First-principles data

single Mo adatom on the Cu(111) surface whose outermost layer is one-quarter Ta; transition-state theory on RPBE (remark: not checked against measurements; the adatom is metastable, as it's lower once it enters or rearranges the surface; the adatom is partly embedded, or the surface buckles under it; functionals disagree on its spin; the added element's arrangement is assumed; the prefactor is assumed, and may be tenfold off); exchange rate per path with a surface atom at 25 °C 31 s⁻¹; exchange rate per path with a surface atom at 100 °C 7200 s⁻¹; exchange rate per path with a surface atom at 250 °C 3.9e+06 s⁻¹; exchange rate per path with a surface atom at 400 °C 1.4e+08 s⁻¹